Computed values

crystal  space group  method  width of hyperbolic range [eV]  mean interband ε2 from 800 to 2500 nm
tetragonal Pd7AlP2Te2  I4/mmm  r2SCAN  0.28  39
orthorhombic Au2ZnAl2  Pmmn  r2SCAN  0.00  22
Mg2NbPt3  P4/mmm  r2SCAN  0.00  39
orthorhombic Mg3AuSn  Pmma  r2SCAN  0.00  32
Mg8In2Sb  C2/m  r2SCAN  0.00  65
tetragonal Dy2InGe2  P4/mbm  r2SCAN  0.00  28
YPd2Zn9  I41/amd  r2SCAN  0.00  53
PdPt4InGe  P4/mmm  r2SCAN  0.00  38
orthorhombic Y6PdAg5  Cmmm  r2SCAN  0.00  26
hexagonal Co2SbTe2  P6_3/mmc  r²SCAN+rVV10  0.00  33
tetragonal Hf2CuSb3  P-4m2  r2SCAN  0.00  25
Ba3Sr3Ag4  Amm2  r2SCAN  0.00  35
tetragonal La6PdAg  I4/mmm  r2SCAN  0.00  42
orthorhombic CaYPd2In4  Amm2  r2SCAN  0.00  31
tetragonal CaCuGa6  P4/mmm  r2SCAN  0.00  35
tetragonal Mg2PtCu  P4/mmm  r2SCAN  0.00  34
hexagonal Mg2Ni7Al12  P-6  r2SCAN  0.00  47
monoclinic LaPdGa11  C2/m  r2SCAN  0.00  95
tetragonal Zr3Mn2Pd  P4/mmm  r2SCAN  0.00  32
orthorhombic La5PdSn2  Pbam  r2SCAN  0.00  34
orthorhombic Ba2PtCuAl4  Amm2  r2SCAN  0.00  30
trigonal Mg3Ni2Rh  P-3m1  r2SCAN  0.00  40
YCu4  I4/mmm  r2SCAN  0.00  32
orthorhombic RhCuGe2  Pmc2_1  r2SCAN  0.00  41
Sc3Ga4Ge2  P-62m  r2SCAN  0.00  44
SrRh3Ga2  P6/mmm  r2SCAN  0.00  34
tetragonal TiPd2Bi  P4/mmm  r2SCAN  0.00  24
rhombohedral YPd4Zn3  R-3m  r2SCAN  0.00  31
hexagonal Mg3Ag3Sn  P6_3/m  r2SCAN  0.00  58
orthorhombic Sc2NiSn6  Cmmm  r2SCAN  0.00  44
hexagonal CaZnPb  P6_3mc  r2SCAN  0.00  14
tetragonal ZrNi15Ge4  P4/mmm  r2SCAN  0.00  56